KCrO2 (R-3m), (10-11) facet, terminated by half a plane of K, with O beneath, from the bulk band edges by r2SCAN+U (remark: The ionisation energy lies outside the usual range, so it may be wrong) -> ionization potential 1.6 eV
RaPb2As2 (R-3m) by HSE06 -> calculated layer band gap 1.02 eV